Computed values

monoclinic zirconium dioxide, H in an interstitial position (Hᵢ), charge +1 | r²SCAN | Bader charge of Zr (one atom 2.7 Å from the defect's centre): 2.67 e | Bader charge of O (one atom 2.7 Å from the defect's centre): -1.30 e | Bader charge of O (one atom 2.8 Å from the defect's centre, the lower in value of 2 sorts there): -1.36 e | Bader charge of O (one atom 2.8 Å from the defect's centre, the higher in value of 2 sorts there): -1.30 e | Bader charge of Zr (one atom 2.9 Å from the defect's centre): 2.66 e | Bader charge of O (one atom 2.9 Å from the defect's centre): -1.36 e
one Zr atom on free-standing graphene with a six-atom hole (one ring) whose 6 rim atoms each carry one F, where it lands | r2SCAN+rVV10 | Bader charge of Zr: 1.35 e | shortest Zr-C distance: 2.09 Å | shortest Zr-F distance: 2.29 Å
HZO [Pc], Ge incorporated on the Hf sublattice (Ge_Hf), polar orthorhombic phase, Hf and Zr in alternate (001) planes, charge 0 | r²SCAN | Bader charge of Zr (mean over 2 atoms 3.4 Å from the defect's centre): 2.68 e | Bader charge of Hf (one atom 3.5 Å from the defect's centre): 2.65 e | Bader charge of Zr (one atom 3.6 Å from the defect's centre): 2.68 e | Bader charge of O (one atom 3.6 Å from the defect's centre): -1.31 e | Bader charge of Hf (one atom 3.6 Å from the defect's centre): 2.67 e | Bader charge of Hf (one atom 3.7 Å from the defect's centre): 2.66 e
orthorhombic Hf₀.₅Zr₀.₅O₂ sandwiched between two TiN(111) electrodes with 5.6 extra O/nm², Zr atom (bonded to 6 O at 2.04 to 2.34 Å and 1 F at 2.24 Å; bonded to the added F; 2.9 Å into the orthorhombic Hf0.5Zr0.5O2 from the electrode's outer plane that the polarization points away from) at F on O's site (1.3 Å outside the electrode's outer plane that the polarization points away from) in a stack | r²SCAN (remark: one small model of the interface; the oxide has a head-to-head domain wall) | Bader charge of Zr (ground state): 2.67 e